compound & case & method & result \\
\hline
Si2N2O & recoiling Si atom, sinoite structure, axes c < b < a, bonded to 3 N and 1 O, 200-atom cell at 0 K, kicked along [-0.25 0.69 1], 46° from pointing at a bonded neighbour, on a line that passes 0.5 Å from the O atom 3.3 Å ahead & r2SCAN molecular dynamics & farthest excursion of the struck atom (after a recoil of 35.7 eV) 2.81 Å; farthest excursion of the struck atom (after a recoil of 42.8 eV) 2.95 Å; farthest excursion of the struck atom (after a recoil of 46.9 eV) 3.05 Å; farthest excursion of the struck atom (after a recoil of 51.4 eV) 3.08 Å \\
InGaZnO$_{4}$ & struck O lattice atom, layered, Ga/Zn-ordered structure, axes b < a < c, bonded to 3 In and 1 Zn, 182-atom cell at 0 K, kicked about 3° off [010], 43° from pointing at a bonded neighbour, on a line that passes 0.2 Å from the O atom 3.3 Å ahead & r2SCAN molecular dynamics & farthest excursion of the struck atom (after a recoil of 11.9 eV) 2.71 Å; farthest excursion of the struck atom (after a recoil of 13.1 eV) 2.89 Å \\